First-principles data

bilayer of BiTeI (Te-Bi-I from the bottom) in AbC BcA stacking, sites lettered from the bottom, anions in capitals / optB86b-vdW (remark: not checked against measurements) / valence band maximum with respect to the top-surface vacuum level: -6.018 eV / CBM energy referenced to the top-surface vacuum level: -4.791 eV